Simulation summary

Crystal, Space group, Case, Theory, Remark, Result
InHfF5, Imm2, -, GGA-PBEsol, -, formation energy -3.1 eV/atom
MnCd3Te4, P-43m, -, PET-OMat-S (machine-learned potential), not the ground state, shear modulus (Hill average) 11.80 GPa; Young's modulus (Hill average) 31.99 GPa; highest zone-centre vibration of the computed cell 175.7 cm⁻¹; energy of mixing from CdTe and MnTe in the F-43m structure -17.39 meV/atom; Poisson's ratio (Hill average) 0.356; longitudinal speed of sound in a polycrystal 3.139 km/s
CuAgGa2Br8, C2, at 6 GPa, r²SCAN+D3(BJ), -, volume 24 Å³/atom
hexagonal dilithium peroxide, "P6_3/mmc, #194", +4.5% shear strain between [0001] and [11-20], r²SCAN+D3(BJ)-ATM, -, static dielectric constant 9
monoclinic Ga2Al3NPAs3, "Cm, #8", -, PET-OMat-S (machine-learned potential), -, shear modulus (Hill average) 46.71 GPa; Young's modulus (Hill average) 116.4 GPa; highest zone-centre vibration of the computed cell 625.6 cm⁻¹; energy of mixing from Ga5NPAs3 and Al5NPAs3 in the Cm structure 40.21 meV/atom; Poisson's ratio (Hill average) 0.246; Vickers hardness (empirical estimate) 7.054 GPa
C2H2O4, P21/c, at 4 GPa, PBEsol+D3, without LO-TO splitting, highest zone-center phonon frequency 1958 cm-1
HfZrSnS6, Cm, +2% biaxial strain in the (001) plane, r²SCAN+D3(BJ), -, lattice constant a 19.49 Å; lattice constant b 3.719 Å; lattice constant c 5.838 Å; density 4.558 g/cm³; mean distance to the nearest neighbour 2.544 Å; shortest distance from Zr to its first shell of neighbours 2.538 Å
tetragonal Al2In2NAs3, "P-4m2, #115", -, r²SCAN, -, volume 22 Å³/atom